First-principles data

compound & symmetry & case & method & Bader charge on Bi for defect charge state q = +1 [e] \\
\hline
MgZn7Se8 & F-43m & Bi on Zn's site, an ordered alloy, on the 4b site with 4 Se neighbours at a mean 2.47 Å & r²SCAN & 1.11 \\